We ran r²SCAN on Cu3MoO3F3 (R3) and found that its mean electron effective mass is 1.40 electron masses.

We ran r2SCAN+U on monoclinic CsMn4O8 (C2/m) and found that its mean electron effective mass is 2.40 electron masses.

When triclinic C2H3KN8O2 (P-1) is calculated with r2SCAN+rVV10, the mean electron effective mass is 2.70 electron masses.

We ran r²SCAN on monoclinic AcBeZrN3 (P21/m) and found that its mean electron effective mass is 0.53 electron masses.

We ran r2SCAN+rVV10 on monoclinic Cs2SiTeS2 (C2/m) and found that its mean electron effective mass is 1.80 electron masses.

We ran r²SCAN on LaGaV2O8 (P-3m1) and found that its mean electron effective mass is 4.20 electron masses.

When tetragonal Ti2Pd2InBi (I-42d) is calculated with r²SCAN, the mean electron effective mass is 1.10 electron masses.

When monoclinic C12H21NO2 (Cc) is calculated with r2SCAN+rVV10, the mean electron effective mass is 3.00 electron masses.

We ran r²SCAN on orthorhombic AgBi3O4Cl2 (Amm2) and found that its mean electron effective mass is 0.51 electron masses.

We ran r²SCAN on monoclinic Na2Ga2GeO6 (C2/m) and found that its mean electron effective mass is 0.36 electron masses.

We ran r²SCAN on cubic ZrRuIrAl (F-43m) and found that its mean electron effective mass is 0.27 electron masses.

We ran r2SCAN+rVV10 on cubic CsPaPo3 (Pm-3m) and found that its mean electron effective mass is 12.00 electron masses.

We ran r2SCAN+rVV10 on rhombohedral UHBr2 (R3m) and found that its mean electron effective mass is 2.10 electron masses.

When monoclinic Rb2KRuF6 (C2/m) is calculated with r²SCAN, the mean electron effective mass is 20.00 electron masses.

When trigonal KMgCrF6 (P-31c) is calculated with r2SCAN+U, the mean electron effective mass is 29.00 electron masses.

When monoclinic Rb3Tb2HoTe6 (C2/m) is calculated with r2SCAN+rVV10, the mean electron effective mass is 0.48 electron masses.

When tetragonal FeVO4 (I-4) is calculated with r2SCAN+U, the mean electron effective mass is 2.80 electron masses.

We ran r2SCAN+rVV10 on monoclinic Sn2SiF8 (C2/m) and found that its mean electron effective mass is 1.60 electron masses.

We ran r2SCAN+rVV10 on orthorhombic SrCaMgSbAs (Cmc21) and found that its mean electron effective mass is 0.36 electron masses.

When Rb2Bi2USe6 (C2/m) is calculated with r2SCAN+rVV10, the mean electron effective mass is 24.00 electron masses.

When rhombohedral Cs3Au3Bi2 (R-3m) is calculated with r2SCAN+rVV10, the mean electron effective mass is 0.38 electron masses.

We ran r²SCAN on trigonal Ba3CaPu2O9 (P-3m1) and found that its mean electron effective mass is 28.00 electron masses.

When Mn3Cr3O8 (C2/m) is calculated with r2SCAN+U, the mean electron effective mass is 2.10 electron masses.

We ran r²SCAN on monoclinic Cs3Rb2OsO6 (C2/m) and found that its mean electron effective mass is 2.80 electron masses.